Computed values

gas-phase dissociative ionization e⁻ + ZnH(iPr) → ZnH + iPr⁺ + 2 e⁻; ωB97M-V//ωB97X-D3(BJ) (remark: not checked against measurements; unsure, as CCSD(T) disagrees); thermochemical threshold energy at 0 K 9.88 eV
amorphous SiO₂ with an OH coverage of 4.1 nm⁻², etch step (*O)3Si(OH) + SF4(g) → (*O)3SiF + SF3(OH)(g) (SF4 replacing OH), Si site with initial Si–O bond lengths of 1.59, 1.61, 1.64 and 1.65 Å, cell area 1.45 nm²; r2SCAN+rVV10 (remark: one patch of a glass that a learned potential made; one site of one small amorphous model; the surface is metastable, as it has a lower form); zero-point correction to the activation barrier (from the adsorbed state) 0.00 eV; zero-point correction to the transition-state energy (relative to the separated reactants) 0.02 eV; zero-point correction to the adsorption energy before reaction 0.02 eV; zero-point correction to the reaction energy (from the separated reactants to the separated products) 0.01 eV
model Ru native oxide: disordered RuO₂ overlayer on Ru(0001), 3.8 OH per nm², reaction OH* + BuSH → SBu* + H2O (BuSH = butanethiol), lateral cell area: 1.57 nm²; RPBE//r2SCAN+rVV10 (remark: r2SCAN+rVV10 missed its lab check on barriers; its electronic state is in doubt; one patch of a glass that a learned potential made); activation barrier (from the adsorbed state) 0.68 eV; transition-state energy (relative to the separated reactants) 0.73 eV
beta-SiC, P dopant on a Si site (P_Si), net charge +1 per defect, number density 1 x 10^20/cm^3, scattering by free charge carriers excluded; HSE06 (partly with r2SCAN force constants) + T-matrix and Boltzmann transport (remark: the same calculation in r2SCAN missed its lab check on dopants that give free carriers; the defect's scattering is probably a little low); mean phonon-defect scattering rate (2 THz) 0.0042 ns⁻¹; mean phonon-defect scattering rate (3 THz) 0.019 ns⁻¹; mean phonon-defect scattering rate (4 THz) 0.062 ns⁻¹; mean phonon-defect scattering rate (6 THz) 0.52 ns⁻¹; mean phonon-defect scattering rate (8 THz) 3.1 ns⁻¹; mean phonon-defect scattering rate (12 THz) 6.1 ns⁻¹
removal of one fluorine atom from an isolated TiF₃(OH) molecule to leave TiF₂(OH); PBE0-D3(BJ)//ωB97X-D3(BJ) (remark: not checked against measurements); bond dissociation energy at 0 K 5.61 eV
monoclinic β-Ga₂O₃ (C2/m) with 4.17% of the Ga atoms replaced by Nb (1.6×10²¹ cm⁻³), neutral dopant in a periodic supercell, site coordinated by 6 O, undoped r2SCAN lattice parameters, Cs site symmetry, without SOC; LAK on r2SCAN geometries (remark: not checked against measurements; one dopant per cell can't show mixed charge states; dopant states pin the Fermi level, so the carrier count is an estimate); number of free electrons per dopant 0.25
Σ37 (610)[001] symmetric tilt grain boundary in fcc Rh; RPBE (remark: not checked against measurements); work of separation 3.08 J/m²
thermal ALD of TiAl on Al-terminated γ-TiAl(110) from Ti(N(CH3)2)4, then AlCl3, then H2, doses: 10 Pa for 2 s then 100 Pa for 10 s then 100 Pa for 10 s, with 5 s purges; a mean-field microkinetic model on r2SCAN+rVV10//rev-vdW-DF2 (worse than guessing on published processes) (remark: this model missed its lab check; the model has no sink for the precursor's carbon, so any that stays limits growth; saturation is unsure, as dense layers rebuild the surface; the slab's lower magnetic state isn't used; no growth of TiAl, with solid TiC favoured; that may be false, as this functional puts deposition too far uphill); net Al growth per cycle (100 °C) 0.00 atoms/nm²; net Ti growth per cycle (100 °C) 0.00 atoms/nm²; net Al growth per cycle (200 °C) 0.00 atoms/nm²; net Ti growth per cycle (200 °C) 0.00 atoms/nm²